DFT results

PdZn3N (palladium zinc nitride) [Pm-3m] | HSE06 | calculated VBM–CBM gap: 0.00 eV
ordered Mg0.2Cd0.8O [I-4] | r2SCAN+D4 | cell volume per atom: 15.1 Å^3/atom
2H-MoTe2 [P63/mmc], -2% biaxial strain in the (0001) plane | rev-vdW-DF2 | strain energy Es: 10.20 meV/atom | mean in-plane stress (negative in compression): -3.247 GPa
ordered Cs0.4Li0.6At [C2/m] | r2SCAN+rVV10 | effective mass of electrons: 0.26 m_e
ordered TiSe0.5S0.5 [Imma], at the lattice parameters of Zr2SeS | PBEsol | lowest optical-branch frequency at the BZ center (negative for an imaginary mode): -69.20 cm^-1
Re4S4Te3Se [R3m], -0.5% biaxial strain in the (0001) plane | PBEsol | lowest optical-branch frequency at the BZ center (negative for an imaginary mode): 86.55 cm^-1
CaTi2O4 [Cmcm] | SOGGA11 | electronic density of states near the Fermi level (within about 0.4 eV): 0.455 states/eV per atom
Sr2MgCrO6 (strontium magnesium chromium oxide) [I4/m] | r2SCAN (remark: doubtful) | static dielectric constant: 46.5
LiFeF6 [R-3], +3.6% shear strain between [0001] and [11-20] | PBEsol (remark: without LO-TO splitting) | highest-frequency Γ mode without LO–TO splitting: 663 cm^-1
Al3BSb3As [Amm2] | SevenNet-0 (machine-learned potential) | B0: 64 GPa
GaSc2AlN4 [Pmmm] | SevenNet-0 (machine-learned potential) (remark: without LO-TO splitting) | highest-frequency Γ mode without LO–TO splitting: 742 cm^-1
CaC2 (calcium acetylide) [C2/c], at the lattice parameters of SrC2 | DD-RSH-CAM | calculated VBM–CBM gap: 4.98 eV
Ra2AsI [R-3m] | r2SCAN+D3(BJ) | ΔHf: -1.73 eV/atom
ordered Mg0.4Zn0.6S0.8Se0.2 [Imm2] | PET-MAD-S 1.6 (machine-learned potential) | cell volume per atom: 21.4 Å^3/atom
intermetallic YSc2 [R-3m] | r2SCAN | basal-plane ρλ: 12.63 10⁻¹⁶ Ω m² | out-of-plane (c-axis) ρλ product: 13.05 10⁻¹⁶ Ω m²
Ga2SbS4 [I4/m], +2.4% isotropic strain within the (001) plane | r2SCAN | cell volume per atom: 25.0 Å^3/atom